crystal, system, theory, remark, "nearest-neighbour distance dNN of H (neighbour: Ru), charge -2 [Å]", "off-center distance of the H dopant, charge state -2 [Å]", "nearest-neighbour distance dNN of H (neighbour: Ru), charge -3 [Å]", "off-center distance of the H dopant, charge state -3 [Å]"
FeSi-type RuSi, hydrogen dopant on a silicon site, DD-RSH-CAM, this charge state isn't settled, 1.80, 1.00, 1.82, 1.03